Calculated properties

1. ligand-transfer intermediate in the gas-phase reaction Ta(CH<sub>3</sub>)F<sub>4</sub> + Al(CH<sub>3</sub>)<sub>3</sub> → Ta(CH<sub>3</sub>)<sub>2</sub>F<sub>3</sub> + Al(CH<sub>3</sub>)<sub>2</sub>F, spin multiplicity 1, containing both the breaking and the forming bonds: PBE0-D3(BJ)//ωB97X-D3(BJ) (remark: not checked against measurements) enthalpy at 298 K relative to the separated reactants -81.2 kJ/mol
2. Lu-doped polar orthorhombic HfO<sub>2</sub> (Pca2₁) with Lu on 6.25% of cation sites and charge-compensating vacancies on 1.56% of O sites, (001) film, -2% biaxial strain, Hf<sub>30</sub>Lu<sub>2</sub>O<sub>63</sub> SQS cell, homogeneous polarization switching via Pbcm with O crossing the cation planes: HSE06 on r2SCAN+rVV10 geometries computed band gap (at the transition state) 4.60 eV
3. reaction Ti(N(CH3)2)3(Cp)* → Ti(cyclo[CCHCHCHCH])(N(CH3)2)3* + H* on Si-terminated C54-TiSi2(111) precovered with 17.6 Ti per nm², 1.82 nm² surface supercell: harmonic transition-state theory on optB88-vdW//rev-vdW-DF2 (remark: the same calculation in rev-vdW-DF2 missed its lab check on clean surfaces' barriers; the program warned about an electronic state; may be too fast, as any rise to the separated fragments isn't counted) log10 of the reaction probability per collision from the gas (300 °C) 0.0
4. the product complex of the gas-phase ligand exchange MoOF4 + Al(N(CH3)2)3 → MoO(N(CH3)2)F3 + Al(N(CH3)2)2F, singlet: ωB97M-V//ωB97X-D3(BJ) (remark: not checked against measurements) enthalpy at 298 K relative to the separated reactants -223.6 kJ/mol